Calculated properties

Compound & Space group & System & Theory & Result \\
\hline
CdBrCl & P2/m & - & HSE & calculated band gap 4.2 eV \\
Na$_2$PbF$_6$ (sodium hexafluoroplumbate) & P$\bar{3}$1m & (10$\bar{1}$0) facet & band alignment in G0W0 (on r²SCAN's bands) & IP (G0W0) 10.79 eV; EA (G0W0, most stable surface) 3.01 eV \\